Simulation summary

## loss of one O atom from adsorbed CO$_{2}$ to the Rh(111) surface, leaving CO* and O*
harmonic transition-state theory on rev-vdW-DF2 results
remark: this method missed its lab check on barriers
lg(k$_{fwd}$/s⁻¹) at 200 °C: 6.3
lg(k$_{fwd}$/s⁻¹) at 300 °C: 7.0
lg(k$_{fwd}$/s⁻¹) at 400 °C: 7.6
log10 of the reverse rate constant in s⁻¹ at 300 °C, per site at unit coverages: 0.6
log10 of the reaction probability per gas-surface collision at 300 °C: -5.4

## reaction Al(N(CH3)2)3* + TiCpCl3* → Al(N(CH3)2)3Cl* + TiCpCl2* on Al-terminated Al3Ti(110)
harmonic transition-state theory on RPBE//rev-vdW-DF2 results
common logarithm of the rate constant of the forward reaction in s⁻¹ per site, at 200 °C and unit coverages: -8.8
common logarithm of the rate constant of the forward reaction in s⁻¹ per site, at 300 °C and unit coverages: -5.3
common logarithm of the rate constant of the forward reaction in s⁻¹ per site, at 400 °C and unit coverages: -2.9
log10 of the reverse rate constant in s⁻¹ at 300 °C, per site at unit coverages: -3.4

## loss of one H atom from adsorbed CH$_{3}$C(O)CHCHCHCH to the Ir(211) surface, leaving CH$_{2}$C(O)CHCHCHCH* and H*
harmonic transition-state theory on RPBE//rev-vdW-DF2 results
lg(k$_{fwd}$/s⁻¹) at 200 °C: 6.1
lg(k$_{fwd}$/s⁻¹) at 300 °C: 7.2
lg(k$_{fwd}$/s⁻¹) at 400 °C: 8.0
log10 of the reverse rate constant in s⁻¹ at 300 °C, per site at unit coverages: 3.3

## loss of one H atom from adsorbed BH$_{2}$F to the Mo(321) surface, leaving BHF* and H*
harmonic transition-state theory on optB88-vdW//rev-vdW-DF2 results
remark: the same calculation in rev-vdW-DF2 missed its lab check on barriers
lg(k$_{fwd}$/s⁻¹) at 200 °C: 12.2
lg(k$_{fwd}$/s⁻¹) at 300 °C: 12.4
lg(k$_{fwd}$/s⁻¹) at 400 °C: 12.5
log10 of the reverse rate constant in s⁻¹ at 300 °C, per site at unit coverages: 7.4
log10 of the reaction probability per gas-surface collision at 300 °C: 0.0

## Al(CH$_{3}$)$_{3}$Cl(ads) → Al(CH$_{3}$)$_{3}$(ads) + Cl(ads) on Al-terminated γ-TiAl(110)
harmonic transition-state theory on r²SCAN+rVV10//rev-vdW-DF2 results
remark: the same calculation in rev-vdW-DF2 missed its lab check on barriers; only an estimate, as no saddle converged; the slab's lower magnetic state isn't used
lg(k$_{fwd}$/s⁻¹) at 200 °C: 7.5
lg(k$_{fwd}$/s⁻¹) at 300 °C: 8.4
lg(k$_{fwd}$/s⁻¹) at 400 °C: 9.1
log10 of the reverse rate constant in s⁻¹ at 300 °C, per site at unit coverages: 5.8

## loss of one H atom from adsorbed CH$_{3}$CH(CH$_{3}$)NCCHN to the Co/Si-terminated CoSi(100) surface, leaving CH$_{3}$C(CH$_{3}$)NCCHN* and H*
harmonic transition-state theory on RPBE//rev-vdW-DF2 results
lg(k$_{fwd}$/s⁻¹) at 200 °C: 1.2
lg(k$_{fwd}$/s⁻¹) at 300 °C: 3.2
lg(k$_{fwd}$/s⁻¹) at 400 °C: 4.6
log10 of the reverse rate constant in s⁻¹ at 300 °C, per site at unit coverages: 8.5

## the reaction CH3C* → CH3* + C* on Al/Ir-terminated IrAl(110)
harmonic transition-state theory on rev-vdW-DF2 results
remark: this method missed its lab check on barriers
lg(k$_{fwd}$/s⁻¹) at 200 °C: -8.5
lg(k$_{fwd}$/s⁻¹) at 300 °C: -4.8
lg(k$_{fwd}$/s⁻¹) at 400 °C: -2.2
log10 of the reverse rate constant in s⁻¹ at 300 °C, per site at unit coverages: 5.1

## the reaction Ru(tmm)(CO)3* → Ru(CH2C(CH)CH2)(CO)3* + H* on Ru(0001) precovered with 5.0 O per nm², 1.59 nm² cell, tmm: trimethylenemethane
harmonic transition-state theory on RPBE//rev-vdW-DF2 results
remark: may be too fast, as any rise to the separated fragments isn't counted
lg(k$_{fwd}$/s⁻¹) at 200 °C: 10.4
lg(k$_{fwd}$/s⁻¹) at 300 °C: 10.9
lg(k$_{fwd}$/s⁻¹) at 400 °C: 11.2
decadic logarithm of the reactive sticking coefficient at 300 °C in the absence of blocking by the layer: -7.1

## the reaction Ni(CH2CHCH)* → Ni* + CH2CHCH* on Al/Ni-terminated NiAl(110)
harmonic transition-state theory on r²SCAN+rVV10//rev-vdW-DF2 results
remark: the same calculation in rev-vdW-DF2 missed its lab check on barriers
lg(k$_{fwd}$/s⁻¹) at 200 °C: 2.0
lg(k$_{fwd}$/s⁻¹) at 300 °C: 3.9
lg(k$_{fwd}$/s⁻¹) at 400 °C: 5.3
log10 of the reverse rate constant in s⁻¹ at 300 °C, per site at unit coverages: 9.0

## reaction Ni(CH3N(CH3)CH2C(CH3)O)* → Ni* + CH3N(CH3)CH2C(CH3)O* on Ni-terminated δ-Ni2Si(100) (axes b < a < c)
harmonic transition-state theory on r²SCAN+rVV10//rev-vdW-DF2 results
remark: the same calculation in rev-vdW-DF2 missed its lab check on barriers; no saddle, as the path falls straight to the products
lg(k$_{fwd}$/s⁻¹) at 200 °C: 7.3
lg(k$_{fwd}$/s⁻¹) at 300 °C: 8.2
lg(k$_{fwd}$/s⁻¹) at 400 °C: 8.9
log10 of the reverse rate constant in s⁻¹ at 300 °C, per site at unit coverages: 9.6

## CH$_{3}$CH_ads → CH$_{2}$CH_ads + H_ads on silicon-terminated Mo$_{3}$Si(110)
harmonic transition-state theory on optB88-vdW//rev-vdW-DF2 results
remark: the same calculation in rev-vdW-DF2 missed its lab check on barriers
lg(k$_{fwd}$/s⁻¹) at 200 °C: 7.3
lg(k$_{fwd}$/s⁻¹) at 300 °C: 8.2
lg(k$_{fwd}$/s⁻¹) at 400 °C: 8.9
log10 of the reverse rate constant in s⁻¹ at 300 °C, per site at unit coverages: 10.6

## the reaction MoOCl4* + Si* → MoOCl3* + SiCl* on Mo/Si-terminated tetragonal MoSi2(110)
harmonic transition-state theory on optB88-vdW//rev-vdW-DF2 results
remark: the same calculation in rev-vdW-DF2 missed its lab check on barriers; the barrier may be too low, as DFT didn't follow the whole path
common logarithm of the rate constant of the forward reaction in s⁻¹ per site, at 200 °C and unit coverages: 3.3
common logarithm of the rate constant of the forward reaction in s⁻¹ per site, at 300 °C and unit coverages: 4.9
common logarithm of the rate constant of the forward reaction in s⁻¹ per site, at 400 °C and unit coverages: 6.0
log10 of the reverse rate constant in s⁻¹ at 300 °C, per site at unit coverages: 1.7